Simulation summary

We ran HISS + transition-state theory with r2SCAN prefactors on H interstitial in amorphous InGaZnO4 (cooling rate 270 K/ps) (168-atom sample no. 5) (remark: a learned potential made the glass; the activation energy is too high, to judge by measurements; the highest saddle's energy is only estimated) and found that its log10 D_eff [cm²/s] (T = 100 °C, EF = CBM, trapping at q = -1) is -25.5, its log10 D_eff [cm²/s] (T = 200 °C, EF = CBM, trapping at q = -1) is -20.1, its log10 D_eff [cm²/s] (T = 300 °C, EF = CBM, trapping at q = -1) is -16.5 and its log10 D_eff [cm²/s] (T = 400 °C, EF = CBM, trapping at q = -1) is -14.0.
When V_O in a-In-Ga-Zn-O (In:Ga:Zn = 2:3:1) (174-atom sample no. 1) is calculated with DD-PBE0 + transition-state theory with r2SCAN prefactors (remark: a learned potential made the glass; not checked against measurements), the log₁₀(D / cm² s⁻¹) in charge state +2 at 100 °C is -23.4, the log₁₀(D / cm² s⁻¹) in charge state +2 at 200 °C is -18.6, the log₁₀(D / cm² s⁻¹) in charge state +2 at 300 °C is -15.6 and the log₁₀(D / cm² s⁻¹) in charge state +2 at 400 °C is -13.5.
We ran HSE06 (relaxed in HSE06) + transition-state theory with r2SCAN prefactors on interstitial H in amorphous In-Ga-Zn-O with an In:Ga:Zn atomic ratio of 1:2:1 (171-atom sample no. 7) (remark: a learned potential made the glass; the activation energy is too high, to judge by measurements) and found that its log10 D_eff [cm²/s] (T = 100 °C, EF = CBM, trapping at q = -1) is -16.8, its log10 D_eff [cm²/s] (T = 300 °C, EF = CBM, trapping at q = -1) is -11.5 and its log10 D_eff [cm²/s] (T = 400 °C, EF = CBM, trapping at q = -1) is -10.1.
When interstitial H in amorphous In-Ga-Zn-O with an In:Ga:Zn atomic ratio of 1:1:2 (162-atom sample no. 4) is calculated with HISS + transition-state theory with r2SCAN prefactors (remark: a learned potential made the glass; the activation energy is too high, to judge by measurements), the log10 D_eff [cm²/s] (T = 400 °C, EF = CBM, trapping at q = -1) is -13.1.